First-principles data

formula & space group & case & method & remark & result \\
\hline
reactant adduct Sb(N(CH₃)₂)3···NH₂ of the gas-phase abstraction leading to Sb(CH₃NCH₂)(N(CH₃)₂)2 + NH₃ & - & doublet state & ωB97X-D3(BJ) & - & scissile C–H bond distance 1.10 Å; MBO(C–H) for the bond broken during the reaction 0.96; nitrogen–hydrogen distance for the bond that the reaction forms 2.69 Å; Mayer bond order of the N–H bond formed in the reaction 0.00 \\
amorphous In-Ga oxide (In:Ga = 1:1) & - & O atom (neighbours Ga at 1.89 Å (which has 4 O), Ga at 1.89 Å (4 O), Ga at 1.98 Å (5 O)), defect-free, quenched sample 7, 1 eV broadening, energy scale calibrated to ZnO's measured peak & r2SCAN with a full core hole & such values missed their lab check; a learned potential made the glass & oxygen K-edge XAS onset (0.25 Mb cross-section threshold) 532.55 eV; spectral centroid Ec of the oxygen K-edge absorption in the range 528 to 548 eV 538.51 eV; E_peak (O K-edge XAS, peak 1 of 2) 535.3 eV; position of the 2nd of 2 oxygen K-edge absorption peaks 540.0 eV \\
GaN & - & N self-interstitial adjacent to Sc substituting for Ga (Nᵢ–Sc_Ga), charge 0, spin 1/2, about C1 symmetry, nucleus: Ga with 4 N at 1.93 to 1.96 Å, 4.48 Å from the atom with the most spin & DD-PBE0 on HSE06 geometries & - & ⁶⁹Ga quadrupole coupling constant 5.30 MHz; spin density integrated over the atom's Voronoi cell 0.003 electrons \\
OsAl & Pm-3m & Al vacancy migration, self-diffusion, μ limits set by elemental reference phases or by vacancy formation energy reaching zero, no competing compounds included & RPBE on r2SCAN geometries & the same calculation in r2SCAN missed its lab check; diffusion in real samples may be far faster & activation energy of diffusion with equilibrium vacancies, Os-rich 5.56 eV; activation energy of diffusion with equilibrium vacancies, Al-rich 6.28 eV \\